Calculated properties

[DFT (r2SCAN)] ordered Ge0.5Si0.5O2 in P21: volume = 15 Å³/atom
[DFT (PBE)] GeSe, freestanding sheet, on the lattice of GeS: hole mass (harmonic mean over directions) = 0.182 m_e
[DFT (r2SCAN)] ordered Zr0.5Ti0.5Sn in Pmn21, -1.5% biaxial strain in the (010) plane: volume = 21 Å³/atom
[PET-OMat-S (machine-learned potential)] MgMn2Se3 in Cmcm: shear modulus (Hill average) = 25.31 GPa, Young's modulus (Hill average) = 63.81 GPa, Poisson's ratio (Hill average) = 0.260, longitudinal speed of sound in a polycrystal = 3.953 km/s, transverse speed of sound in a polycrystal = 2.250 km/s, elastic Debye temperature = 271.9 K